{"formula": "orthorhombic RbSbSiO5", "sg": "Pna21", "xc": "r2SCAN meta-GGA", "density [g/cm³]": 4.52, "energy above competing phases [meV/atom]": -59, "cohesive energy [eV/atom]": 5.06}
{"formula": "triclinic Cs2Hg3Ge2S8", "sg": "P-1", "xc": "r2SCAN+rVV10", "density [g/cm³]": 5.06, "energy above competing phases [meV/atom]": -1, "cohesive energy [eV/atom]": 3.10}
{"formula": "Sc2CF2", "sg": "P-3m1", "xc": "r2SCAN meta-GGA", "density [g/cm³]": 3.70, "energy above competing phases [meV/atom]": -63, "cohesive energy [eV/atom]": 6.18}
{"formula": "cubic HCl", "sg": "P213", "xc": "r2SCAN+rVV10", "density [g/cm³]": 1.64, "energy above competing phases [meV/atom]": 13, "cohesive energy [eV/atom]": 2.44, "lab value": "HCl (cubic, Fm-3m): density 1.469 g/cm³ (107 K)"}
{"formula": "hexagonal Zr6IrPb2", "sg": "P-62m", "xc": "r2SCAN meta-GGA", "density [g/cm³]": 9.43, "energy above competing phases [meV/atom]": -5, "cohesive energy [eV/atom]": 5.69, "states at Fermi level [per eV per atom]": 0.92}
{"formula": "hexagonal Ca2ZnGe3", "sg": "P63/mmc", "xc": "r2SCAN meta-GGA", "density [g/cm³]": 4.52, "energy above competing phases [meV/atom]": 17, "cohesive energy [eV/atom]": 3.45, "states at Fermi level [per eV per atom]": 0.11}
{"formula": "tetragonal In5Sb", "sg": "P-42m", "xc": "r2SCAN+rVV10", "density [g/cm³]": 7.25, "cohesive energy [eV/atom]": 2.67, "states at Fermi level [per eV per atom]": 0.40}
{"formula": "tetragonal NaReO4", "sg": "I-42m", "xc": "r2SCAN meta-GGA", "density [g/cm³]": 5.03, "energy above competing phases [meV/atom]": 49, "lab value": "NaReO4 (I41/a): density 5.39 g/cm³"}
{"formula": "rhombohedral AlCl3F6", "sg": "R-3", "xc": "vdW-DF3-opt2", "density [g/cm³]": 2.39, "energy above competing phases [meV/atom]": 172}
{"formula": "trigonal Zr2BBr2", "sg": "P-3m1", "xc": "rev-vdW-DF2", "density [g/cm³]": 5.59, "states at Fermi level [per eV per atom]": 0.26}
{"formula": "monoclinic AgCd(NO2)3", "sg": "C2", "xc": "r2SCAN meta-GGA", "density [g/cm³]": 3.57, "cohesive energy [eV/atom]": 3.53}
{"formula": "tetragonal SrThN2", "sg": "I41/amd", "xc": "r2SCAN+rVV10", "density [g/cm³]": 8.03, "cohesive energy [eV/atom]": 6.03}
{"formula": "orthorhombic KP2N3F2", "sg": "Pmn21", "xc": "r2SCAN meta-GGA", "density [g/cm³]": 2.84, "energy above competing phases [meV/atom]": 8, "cohesive energy [eV/atom]": 4.47}
{"formula": "Ag2Se", "sg": "I41/amd", "xc": "HSE06 hybrid DFT", "density [g/cm³]": 7.05, "lab value": "Ag2Se (orthorhombic, P212121): density 8.2 g/cm³"}
{"formula": "NaLiZnBr4", "sg": "Pna21", "xc": "r2SCAN+rVV10", "density [g/cm³]": 3.40, "cohesive energy [eV/atom]": 2.89}
{"formula": "Nb3B2S2", "sg": "P-6m2", "xc": "r2SCAN meta-GGA", "density [g/cm³]": 6.69, "cohesive energy [eV/atom]": 6.31, "states at Fermi level [per eV per atom]": 0.448}
{"formula": "Hg2Ta2O7", "sg": "C2/c", "xc": "r2SCAN meta-GGA", "density [g/cm³]": 10.12, "energy above competing phases [meV/atom]": 27, "cohesive energy [eV/atom]": 5.46}
{"formula": "orthorhombic Sr(OH)F", "sg": "Pmn21", "xc": "r2SCAN meta-GGA", "density [g/cm³]": 3.53, "energy above competing phases [meV/atom]": 31}
{"formula": "rhombohedral CsBO2", "sg": "R-3c", "xc": "r2SCAN+rVV10", "density [g/cm³]": 4.00, "energy above competing phases [meV/atom]": -40, "cohesive energy [eV/atom]": 5.66, "lab value": "CsBO2 (cubic): density 3.7 g/cm³ (approximate)"}
{"formula": "NaSbS2", "sg": "R-3m", "xc": "DFT (PBEsol)", "density [g/cm³]": 3.87, "lab value": "NaSbS2 (β, NaCl type, high-temperature modification, Fm-3m): density 3.54 g/cm³ (directly measured, not X-ray density)"}
{"formula": "Re3Al", "sg": "P63/mmc", "xc": "r2SCAN meta-GGA", "density [g/cm³]": 16.61, "cohesive energy [eV/atom]": 6.58, "states at Fermi level [per eV per atom]": 1.073}
{"formula": "monoclinic KScCr2O8", "sg": "C2/m", "xc": "r2SCAN meta-GGA", "density [g/cm³]": 2.71, "energy above competing phases [meV/atom]": -66, "cohesive energy [eV/atom]": 5.25}
{"formula": "trigonal ScNbNi2P16", "sg": "P312", "xc": "r2SCAN meta-GGA", "density [g/cm³]": 3.96, "cohesive energy [eV/atom]": 4.10, "states at Fermi level [per eV per atom]": 0.15}
{"formula": "tetragonal NaCu3P", "sg": "P4/nmm", "case": "no spin", "xc": "r2SCAN+rVV10", "density [g/cm³]": 5.60, "cohesive energy [eV/atom]": 3.61, "states at Fermi level [per eV per atom]": 0.338}